Computed values

ordered Hf<sub>0.5</sub>Zr<sub>0.5</sub>O<sub>2</sub> (No. 7), pair made of a Mg substitutional on Hf and a H interstitial, net spin 1 μB at charge -2 and 0 μB at charge -3; DD-r²SCAN (remark: one charge is never the lowest (negative U); the pair isn't bound at some charges); total mass-weighted distortion ΔQ (-2/-3) 5.50 amu^½ Å; maximum atomic displacement between charge states -2 and -3 0.77 Å
cassiterite (stannic oxide), N substitutional on O, net spin 0 μB at charge +5 and 1 μB at charge +4; r2SCAN (remark: it has rearranged away from the named sites; the same atoms are lower as another defect; an unsure charge correction; one charge would lose its carrier to a band); total mass-weighted distortion ΔQ (+5/+4) 4.10 amu^½ Å; maximum atomic displacement between charge states +5 and +4 0.26 Å
interstitial oxygen near the interface between amorphous HfO<sub>2</sub> and the underlying amorphous In<sub>3</sub>GaZn<sub>2</sub>O<sub>8</sub>, 5.1 Å into the amorphous HfO2 from interface 1, bonded to 2 Hf + 1 O at charge 0, bonded to 3 Hf at charge -2; HSE06 (remark: one site in one model; a metastable level; includes a wider rearrangement of the stack; this method missed its lab check; includes rebonding); mass-weighted distortion ΔQ (0/-1) 15.8 amu^½ Å
h-BN (P63/mmc), vacancy of N, net spin 0 μB at charge +1 and 1 μB at charge 0; HISS; total mass-weighted distortion ΔQ (+1/0) 2.00 amu^½ Å; maximum atomic displacement between charge states +1 and 0 0.33 Å
hexagonal La2O3 (P-3m1), vanadium (V, which isn't a vacancy) on La's site, net spin 3 μB at charge -1 and 4 μB at charge -2, in a metastable form at charge -1; HSE06 (remark: it has rearranged away from the named sites); total mass-weighted distortion ΔQ (-1/-2) 2.93 amu^½ Å; maximum atomic displacement between charge states -1 and -2 0.26 Å
Ge on Si's site near the interface of HfO2/SiO2 on Si(001), 1.2 Å into the amorphous SiO2 from interface 2, the first interface of SiO2 with HfO2, at a site bonded to 4 O; HSE06 (remark: one site in one model; one charge is only metastable; includes a wider rearrangement of the stack; this method missed its lab check; includes rebonding); mass-weighted distortion ΔQ (-1/-2) 7.9 amu^½ Å
magnesia (MgO), Mn substitutional on Mg, net spin 3 μB at charge +2 and 4 μB at charge +1; HISS; total mass-weighted distortion ΔQ (+2/+1) 1.68 amu^½ Å; maximum atomic displacement between charge states +2 and +1 0.24 Å
tetragonal strontium titanium oxide, Co substitutional on Ti, net spin 3 μB at charge 0 and 4 μB at charge -1, in a metastable form at charge 0; r2SCAN (remark: the spin is unsure; a lower electronic state was found; depends on the cell's size; may include a distortion of the host itself); total mass-weighted distortion ΔQ (0/-1) 2.55 amu^½ Å; maximum atomic displacement between charge states 0 and -1 0.21 Å
InGaZnO4 (P2/m), Li on Zn's site next to Sn on In's site, with its cations ordered, on the In site with 6 O neighbours at a mean 2.19 Å, net spin 1 μB at charge +1 and 0 μB at charge 0, in a metastable form at charge +1; DD-r²SCAN (remark: the pair isn't bound at some charges); total mass-weighted distortion ΔQ (+1/0) 2.97 amu^½ Å; maximum atomic displacement between charge states +1 and 0 0.17 Å
monoclinic hafnium dioxide, pair made of a C substitutional on O and a Sn substitutional on Hf, on the O site with 4 Hf neighbours at a mean 2.20 Å, net spin 2 μB at charge 0 and 1 μB at charge -1, in a metastable form at charge 0; DD-r²SCAN (remark: one charge is never the lowest (negative U)); total mass-weighted distortion ΔQ (0/-1) 2.63 amu^½ Å; maximum atomic displacement between charge states 0 and -1 0.11 Å
β-Ga2O3 (C2/m), N on O's site next to a vacancy of Ga, on the Ga site with 4 O neighbours at a mean 1.84 Å and the O site with 3 Ga neighbours at a mean 1.87 Å, net spin 1 μB at charge -1 and 0 μB at charge -2, in a metastable form at charge -1; HISS (remark: one charge is never the lowest (negative U)); total mass-weighted distortion ΔQ (-1/-2) 3.74 amu^½ Å; maximum atomic displacement between charge states -1 and -2 0.28 Å
cadmium(II) telluride (CdTe), Sb substitutional on Cd, net spin 1 μB at charge +2 and 0 μB at charge +1; DD-r²SCAN; total mass-weighted distortion ΔQ (+2/+1) 3.11 amu^½ Å; maximum atomic displacement between charge states +2 and +1 0.09 Å